Computed values

According to transition-state theory on PBE0-D3(BJ) on r2SCAN+rVV10 geometries, one Cl2 molecule in low-density non-crystalline SiO2 (remark: not checked against measurements; the glass is a bond-switching model; uncertain by an order of magnitude or more; a real film may be far more permeable) has a common logarithm of the infinite-dilution permeability in mol m⁻¹ s⁻¹ Pa⁻¹ at T = 200 °C (median of 5 supercells) of -14.6, a common logarithm of the infinite-dilution permeability in mol m⁻¹ s⁻¹ Pa⁻¹ at T = 400 °C (median of 5 supercells) of -14.7 and a common logarithm of the infinite-dilution permeability in mol m⁻¹ s⁻¹ Pa⁻¹ at T = 900 °C (median of 5 supercells) of -14.6.

According to transition-state theory on r2SCAN on r2SCAN+rVV10 geometries, one triplet O2 molecule in OSG (SiCOH) with a Si-CH2-Si to Si-O-Si ratio of 1:3 (Si32C16O48H32 cell) (remark: not checked against measurements; the glass is a bond-switching model; the search can miss sites where the gas takes an electron or reacts; uncertain by an order of magnitude or more; a real film may be far more permeable) has a common logarithm of the infinite-dilution permeability in mol m⁻¹ s⁻¹ Pa⁻¹ at T = 25 °C (median of 5 supercells) of -25.6, a common logarithm of the infinite-dilution permeability in mol m⁻¹ s⁻¹ Pa⁻¹ at T = 200 °C (median of 5 supercells) of -21.5 and a common logarithm of the infinite-dilution permeability in mol m⁻¹ s⁻¹ Pa⁻¹ at T = 400 °C (median of 5 supercells) of -19.4.

At the transition-state theory on PBE0-D3(BJ) on r2SCAN+rVV10 geometries level, one HCl molecule in methylated silica glass (SiCOH) with three Si atoms for every two methyl groups (simulation cell Si27C18O45H54) (remark: not checked against measurements; the glass is a bond-switching model; may hold only below about 10^5 Pa; uncertain by an order of magnitude or more; a real film may be far more permeable; in some cells one of the path's saddles is unconfirmed, so the barrier may be too low, or a lower path may be missing, or the top is approximate, as no saddle converged, or what the saddle joins is unconfirmed) shows a common logarithm of the infinite-dilution permeability in mol m⁻¹ s⁻¹ Pa⁻¹ at T = 25 °C (median of 5 supercells) of -16.2.

According to transition-state theory on r2SCAN+rVV10, one Cl2 molecule in amorphous SiOCN with 11% H (modelled as Si40O40N18C10H14) (at one cell's bottleneck, in a ring of 11 Si, 1 C, 3 N and 7 O atoms, centred 2.12 Å from the nearest atom of the undisturbed glass, closest contact Cl to H 2.46 Å) (remark: not checked against measurements; the glass is a bond-switching model; for the intact gas, which may also react with the glass; uncertain by an order of magnitude or more; a real film may be far more permeable) has a log₁₀[P/(mol m⁻¹ s⁻¹ Pa⁻¹)] (that cell, dilute gas, 200 °C) of -19.6 and a log₁₀[P/(mol m⁻¹ s⁻¹ Pa⁻¹)] (that cell, dilute gas, 400 °C) of -18.5.

According to transition-state theory on r2SCAN+rVV10, one Cl2 molecule in silicon oxycarbide (amorphous, 9 at% C, 0 at% H, model formula Si42C10O64) (diffusion bottleneck of a single cell, in an Si9O9 ring, centered 2.43 Å from the closest atom of the guest-free glass, closest contact d(Cl–O) = 2.63 Å) (remark: not checked against measurements; the glass is a bond-switching model; may hold only below about 10^2 Pa; for the intact gas, which may also react with the glass; uncertain by an order of magnitude or more; a real film may be far more permeable) has a log₁₀[P/(mol m⁻¹ s⁻¹ Pa⁻¹)] (that cell, dilute gas, 25 °C) of -28.0.

According to transition-state theory on PBE0-D3(BJ) on r2SCAN+rVV10 geometries, one CH4 molecule in amorphous SiO2 with one OH group to six Si (modelled as Si36O75H6) (remark: not checked against measurements; the glass is a bond-switching model; uncertain by an order of magnitude or more; a real film may be far more permeable; in some cells counted from a lower form of the glass, or a lower path may be missing) has a common logarithm of the infinite-dilution permeability in mol m⁻¹ s⁻¹ Pa⁻¹ at T = 25 °C (median of 5 supercells) of -31.3, a common logarithm of the infinite-dilution permeability in mol m⁻¹ s⁻¹ Pa⁻¹ at T = 200 °C (median of 5 supercells) of -25.1 and a common logarithm of the infinite-dilution permeability in mol m⁻¹ s⁻¹ Pa⁻¹ at T = 400 °C (median of 5 supercells) of -21.9.

According to transition-state theory on r2SCAN+rVV10, one Ar atom in phosphosilicate glass with one P to eight Si (modelled as Si32P4O74) (remark: not checked against measurements; the glass is a bond-switching model; uncertain by an order of magnitude or more; a real film may be far more permeable) has a common logarithm of the infinite-dilution permeability in mol m⁻¹ s⁻¹ Pa⁻¹ at T = 25 °C (median of 5 supercells) of -31.9, a common logarithm of the infinite-dilution permeability in mol m⁻¹ s⁻¹ Pa⁻¹ at T = 200 °C (median of 5 supercells) of -25.3, a common logarithm of the infinite-dilution permeability in mol m⁻¹ s⁻¹ Pa⁻¹ at T = 400 °C (median of 5 supercells) of -22.0 and a common logarithm of the infinite-dilution permeability in mol m⁻¹ s⁻¹ Pa⁻¹ at T = 900 °C (median of 5 supercells) of -18.5.

At the transition-state theory on r2SCAN+rVV10 level, one He atom in a-Al2SiO5 (remark: not checked against measurements; a learned potential made the glass; uncertain by an order of magnitude or more; a real film may be far more permeable) shows a common logarithm of the infinite-dilution permeability in mol m⁻¹ s⁻¹ Pa⁻¹ at T = 25 °C (median of 5 supercells) of -29.8, a common logarithm of the infinite-dilution permeability in mol m⁻¹ s⁻¹ Pa⁻¹ at T = 200 °C (median of 5 supercells) of -23.7, a common logarithm of the infinite-dilution permeability in mol m⁻¹ s⁻¹ Pa⁻¹ at T = 400 °C (median of 5 supercells) of -20.7 and a common logarithm of the infinite-dilution permeability in mol m⁻¹ s⁻¹ Pa⁻¹ at T = 900 °C (median of 5 supercells) of -17.5.

According to transition-state theory on r2SCAN on r2SCAN+rVV10 geometries, one NH3 molecule in amorphous hydrogenated silicon carbonitride (a-SiCN:H) containing 39 at.% hydrogen (Si36N22C28H54 model) (remark: not checked against measurements; the glass is a bond-switching model; uncertain by an order of magnitude or more; a real film may be far more permeable; in some cells a lower path may be missing) has a common logarithm of the infinite-dilution permeability in mol m⁻¹ s⁻¹ Pa⁻¹ at T = 200 °C (median of 5 supercells) of -20.9 and a common logarithm of the infinite-dilution permeability in mol m⁻¹ s⁻¹ Pa⁻¹ at T = 400 °C (median of 5 supercells) of -19.1.

According to transition-state theory on r2SCAN+rVV10, one Ar atom in amorphous sp²-bonded BN (at one cell's bottleneck, in a ring of 6 B and 6 N atoms, centred 1.79 Å from the nearest atom of the undisturbed glass, closest contact Ar to B 2.42 Å) (remark: not checked against measurements; the glass is a bond-switching model; uncertain by an order of magnitude or more; a real film may be far more permeable) has a log₁₀[P/(mol m⁻¹ s⁻¹ Pa⁻¹)] (that cell, dilute gas, 25 °C) of -88.7, a log₁₀[P/(mol m⁻¹ s⁻¹ Pa⁻¹)] (that cell, dilute gas, 200 °C) of -61.2 and a log₁₀[P/(mol m⁻¹ s⁻¹ Pa⁻¹)] (that cell, dilute gas, 400 °C) of -47.2.

According to transition-state theory on r2SCAN on r2SCAN+rVV10 geometries, one Kr atom in hydrogen-containing amorphous carbon (36 at.% H, cell formula C96H54) (remark: not checked against measurements; the glass is a bond-switching model; uncertain by an order of magnitude or more; a real film may be far more permeable) has a common logarithm of the infinite-dilution permeability in mol m⁻¹ s⁻¹ Pa⁻¹ at T = 25 °C (median of 5 supercells) of -68.0, a common logarithm of the infinite-dilution permeability in mol m⁻¹ s⁻¹ Pa⁻¹ at T = 200 °C (median of 5 supercells) of -48.1 and a common logarithm of the infinite-dilution permeability in mol m⁻¹ s⁻¹ Pa⁻¹ at T = 400 °C (median of 5 supercells) of -38.0.